Simulation summary

formula, symmetry, case, functional, remark, result
gas-phase reaction CuCl(PEt3) → CuCl + PEt3, -, -, a collision-limit estimate on ωB97M-V//PBE0-D3(BJ), "not checked against measurements; unsure, as CCSD(T) disagrees", log10 of an upper bound on the high-pressure rate constant in s⁻¹ (200 °C) -5.9; log10 of an upper bound on the high-pressure rate constant in s⁻¹ (300 °C) -1.7; log10 of an upper bound on the high-pressure rate constant in s⁻¹ (400 °C) 1.2
gaseous InMe2(CH2SiMe3), -, name: dimethyl(trimethylsilylmethyl)indium, ωB97X-D3(BJ), -, zero-point energy 5.686 eV
the gas-phase dissociation Rh(C2H4)⁻ → Rh⁻ + C2H4, -, -, ωB97M-V//ωB97X-D3(BJ), not checked against measurements; spin-contaminated; an atom's spin-orbit lowering may be too small, dissociation energy at 0 K 1.12 eV
"silanol-terminated alpha-quartz SiO₂(0001) (9.7 OH nm⁻², all geminal)", -, "ordered monolayer of the silanetriol C11H26O4Si (O-H* + R-Si(OH)3 → O-Si(OH)2R* + H2O, R = 11-hydroxyundecyl), molecules packed at 3.25 per nm², 2 to a cell", BEEF-vdW on rev-vdW-DF2 geometries, this kind of calculation missed its lab check; such changes were mostly too negative; the silanes aren't cross-linked; includes a rearrangement of the surface, "change in work function on coating (the step in the vacuum level, with no band bending) -0.45 eV"
amorphous Ga-Zn oxide (Ga:Zn = 1:1), -, "O atom (neighbours Ga at 1.88 Å (which has 4 O), Ga at 1.92 Å (4 O), Ga at 1.98 Å (4 O); 1.92 Å from the defect) at an O vacancy (charge +2; the missing O was bonded to 2 Ga and 2 Zn; nearest metals Ga at 1.8 Å, Ga at 2.4 Å, Zn at 2.5 Å, Zn at 2.8 Å and Zn at 2.8 Å)", r2SCAN, such values missed their lab check; a learned potential made the glass; includes a lasting rearrangement of the glass, quadrupole coupling C_Q of ¹⁷O 6.20 MHz; field-gradient asymmetry η 0.28
single gas-phase pair of neutral Ne and Ir atoms, -, "lowest electronic state found, relative to the separated-atom limit", scalar-relativistic ωB97M-V, "not checked against measurements; lacks spin-orbit coupling, which matters here", interaction energy (2.6 Å apart) 0.229 eV; interaction energy (2.8 Å apart) 0.118 eV
OSG (SiCOH) with two methyl groups per three Si atoms (modeled as Si₂₇C₁₈O₄₅H₅₄), -, "reaction Si-O + HF → Si-F + H-O of one molecule with one Si-O bond, for one representative 1.61 Å Si–O bond, attacked Si coordinated by 4 O, leaving O by 2 Si, Si–O–Si angle 145°", r²SCAN+rVV10, the glass is a bond-switching model, zero-point correction to the energy of the molecule beside the bond before it reacts (relative to the free gas and the empty glass) 0.07 eV; zero-point correction to the reaction energy (from the free gas and the empty glass) 0.10 eV
gas-phase dissociative ionization e⁻ + 2-C5F8 → CF3CF2CCCF2⁺ + F + 2 e⁻, -, parent molecule: octafluoro-2-pentyne, PBE0-D3(BJ)//ωB97X-D3(BJ), -, thermochemical threshold energy at 0 K 13.30 eV
amorphous HfO2 with 6.7 F per nm², -, "etch step *HfF4 + *O + HF(g) + H2O(g) → *HfF4-F + *O-H + H2O(g) (HF splitting its H-F bond over HfF4 and O, with H2O as the proton's relay), at a site where one Hf atom starts bonded to O at 1.96, O at 2.03, O at 2.03, F at 2.16, F at 2.18, F at 2.25, F at 2.43 Å, 1.19 nm² cell", r²SCAN+rVV10, "not checked against measurements; a barrierless path may exist; a higher saddle may lie on the way; one patch of a glass that a learned potential made; one site of one small amorphous model; other bonds change too; the product isn't quite the equation's; the saddle covers only a later part of the step; the saddle covers only part of the step; the surface is metastable, as it has a lower form", reverse barrier (from the adsorbed products) 0.30 eV
amorphous indium gallium zinc oxide with an atomic ratio of In:Ga:Zn = 3:1:2, -, "O atom (bonded to 3 In and 1 Zn; 2.16 Å from the defect) at interstitial H (charge +1; as a hydroxyl; nearest metals Zn at 2.3 Å, Zn at 2.5 Å, Zn at 2.5 Å, In at 2.6 Å and In at 2.7 Å)", r2SCAN, "not checked against measurements; a learned potential made the glass; without the cell's charged background, about 0.2 eV higher per unit of positive charge; with the core hole its sign may differ", initial-state O 1s binding-energy shift (relative to its element's mean in the defect-free film) -0.27 eV; initial-state O 1s binding-energy shift (relative to the same atom without the defect) -0.09 eV
amorphous InGaZnO4 (cooled at 3 K/ps), -, "O atom (bonded to 1 Ga and 2 Zn at 1.81 to 1.89 Å), defect-free, quenched sample 4", HSE06 on r²SCAN geometries, such values missed their lab check; a learned potential made the glass, quadrupole coupling C_Q of ¹⁷O 4.73 MHz
amorphous Al₂O₃ with 7.2 OH groups/nm², -, "surface O atom (bonded to 3 Al; 3.8 Å below the adsorbate-free surface's top heavy atom) beside reacted InMe3 (split into C2H6In (on O) and CH3 (on Al)), adsorption density 0.90 nm⁻²", r²SCAN on r²SCAN+rVV10 geometries, "one small patch, and a learned potential made the glass; the surface is metastable, as it has a lower form; other products may be lower", "Bader charge of O (ground state) -1.66 e; Bader charge of O (with the core hole, counting its charge) -0.95 e"
β-Ga2O3, C2/m, "interstitial O, charge +1, spin 1/2, about C1 symmetry, nucleus: Ga with 4 O at 1.83 to 1.88 Å, 2.84 Å from the atom with the most spin", HSE06, the isotropic part lacks core polarization, principal ⁶⁹Ga hyperfine value (smallest in size) -6.48 MHz; principal ⁶⁹Ga hyperfine value (middle in size) -7.19 MHz; principal ⁶⁹Ga hyperfine value (largest in size) -7.43 MHz
aqueous reaction H2O2 + H14Si9 (SMILES [SiH2]1[SiH]2[SiH2][SiH]3[SiH2][SiH]1[SiH2][SiH]3[SiH2]2) → H2O + H14OSi9 (SMILES O[Si]12[SiH2][SiH]3[SiH2][SiH]([SiH2][SiH]1[SiH2]3)[SiH2]2), -, "1 M undissociated species in pure water, implicit solvent only", r²SCAN-D4/SMD//B3LYP-D4, checked against only a few measurements, Gibbs energy of reaction at 25 °C -391.5 kJ/mol
dimerized Si(100)-(2×1) slab with one Si–OH and one Si–H bond per dimer (all Si–OH on the same side of the row), -, "gain peak (mostly the O-H stretch of OH bonded to Si) in the infrared difference spectrum (after less before, reacting groups only, field normal to the surface, 20 cm-1 line width) of the step O-H* + MoO2Cl2 → O-MoO2Cl* + HCl, A_cell = 1.2 nm²", r²SCAN+rVV10, "not checked against measurements; this method's intensities are noisy on Si and Ge, and weak ones by twofold or more; the product may have lower forms", "infrared intensity gained (per cell, as that of one line of the same height) 1.7 km/mol"
bare RuAl(110), -, "Al atom (in C2H6Al; bonded to 2 C, and to 2 Ru of the surface) of reacted AlHMe2 (split into C2H6Al (on Ru) and H (on Ru)), coverage 1.00 per nm²", RPBE ΔSCF on r²SCAN+rVV10 geometries, "its lab check passed, but had no case like this; other products may be lower", core-level Al 2p3/2 binding-energy shift (relative to the substrate's own line) 0.97 eV
H-covered Si(001)-2×1 with unrebonded SB steps, -, "reaction H* + H* → H2(g) (recombinative desorption) at two neighbouring atoms of a step's edge (Si-H and Ge-H), 4.73 nm² cell", HSE06-D3(BJ)//r²SCAN+rVV10 with a ωB97M-V cluster correction, "r2SCAN+rVV10 missed its lab check on barriers; a spin crossing wasn't calculated; a state with two lone dangling bonds may have a lower, spin-polarized form; includes a rearrangement after desorption", "overall barrier (largest rise from any state to a later one, desorption included) 2.49 eV"
C40 TaSi2(0001) / 7 atomic planes of Ta-terminated rock-salt TaN(111) / C40 TaSi2(0001) junction, -, "layers named in order from the bottom, domain matching 3:7:3 in surface cells, strain within 0.4%, close-packed rows offset in azimuth by 17° then 17° relative to the preceding layer", r2SCAN, this method missed its lab check; an idealized interface, work of adhesion (between the TaN and the upper TaSi2) 4.83 J/m²
gas-phase dissociative ionization e⁻ + ZnCl2(thf) → ZnCl(thf) + Cl⁺ + 2 e⁻, -, thf: tetrahydrofuran, B2GP-PLYP-D3(BJ)//ωB97X-D3(BJ), not checked against measurements, thermochemical threshold energy at 0 K 17.49 eV
dissociation of adsorbed COH into adsorbed CO and H on Ru(0001), -, -, harmonic transition-state theory on RPBE//rev-vdW-DF2, -, "log10 of the forward rate constant in s⁻¹ (200 °C) 2.5; log10 of the forward rate constant in s⁻¹ (300 °C) 4.3; log10 of the forward rate constant in s⁻¹ (400 °C) 5.5; log10 of the backward rate constant in s⁻¹ (300 °C, per site at unit coverages) -4.5"
"ZrO₂:(Mg,W) in the polar Pca2₁ phase, on 3.12% and 3.12% of cation sites respectively", -, "fully relaxed, single Zr₃₀MgWO₆₄ SQS", r²SCAN+rVV10, -, mean Bader charge of Mg 1.78 e; mean Bader charge of Zr 2.69 e; mean Bader charge of W 3.14 e; mean Bader charge of O -1.34 e
one Sb atom on defect-free freestanding single-layer 1H-MoTe₂, -, -, RPBE on r²SCAN+rVV10 geometries, not checked against measurements, barrier to pass through the sheet from where it lands 3.05 eV
Sr-doped wurtzite ZnO with Sr on 4.17% of cation sites, -, "fully relaxed, single Zn₄₆Sr₂O₄₈ SQS", HSE06, the same calculation in r2SCAN+rVV10 missed its lab check, optical permittivity perpendicular to c 3.71; optical permittivity along c 3.76
gas-phase reaction Si(NHEt)(OMe)3 → Si(NH2)(OMe)3 + C2H4, -, -, PBE0-D3(BJ), -, magnitude of the transition state's imaginary frequency 880 cm-1; C-H distance in the transition state (breaking bond) 1.779 Å; N-C distance in the transition state (breaking bond) 1.579 Å; N-H distance in the transition state (forming bond) 1.123 Å
hexagonal TaN, #187, "vacancy-mediated migration of tungsten, substitutional on the Ta site, paired with V_Ta", PBEsol on r²SCAN geometries, the same calculation in r2SCAN missed its lab check, activation energy of diffusion at a fixed vacancy concentration 3.66 eV
Ta(C₂H₅)(CH₃)₃Cl* → Ta(CH₃)₃Cl* + C₂H₅* on Al-terminated Al₃Ta(110), -, -, rev-vdW-DF2, this method missed its lab check, activation barrier from the adsorbed reactant 0.35 eV
CCCHCC adsorbed on Al/Ni-terminated NiAl(110), -, -, rev-vdW-DF2, -, net Bader charge on the adsorbate -2.34 e; work function change on adsorption (one adsorbate per 0.94 nm²) -0.31 eV; highest harmonic wavenumber of the adsorbate 3028 cm-1
free-standing (111) slab of polar orthorhombic (Pca21) ZrO₂ with 3 cation layers, -, "polar axis: c, supercell: 1×2, negative-to-positive face transfer: 1 O²⁻ per 92 Å²", HSE06 on r²SCAN+rVV10 geometries, not checked against measurements; the k-mesh can miss a band edge, "electron affinity (from the bulk band edge, polarization's positive face) 2.45 eV; electron affinity (from the bulk band edge, polarization's negative face) 2.30 eV"
clean (110) surface of molybdenum, -, "HfCl4 adsorbed on a full inhibitor layer of acetylacetone (enol) (bound by Hacac → C5H7O2* + ½ H2; 3.3 per nm²), less one molecule per cell,, slab cell with a surface area of 1.54 nm²", optB88-vdW//r²SCAN+rVV10, not checked against measurements, molecular adsorption energy (negative if bound) -1.42 eV
the Au adatom on Al/Au-terminated fluorite AuAl2(110), -, ideal cut, r2SCAN, not checked against measurements; may depend on the cell's size; this ideal face wouldn't be stable in equilibrium, Vineyard attempt frequency (across [-110]) 1.6 THz; magnitude of the saddle's imaginary frequency (across [-110]) 1.0 THz
reaction NH* → H* + N* on Si/Ti-terminated C54-TiSi2(131) (axes a < b < c), -, -, rev-vdW-DF2, not checked against measurements, reaction energy (each species adsorbed separately) 0.24 eV
gaseous SiCl3(CH2CH2CH2), -, -, ωB97M-V//ωB97X-D3(BJ), -, ground-state spin multiplicity 2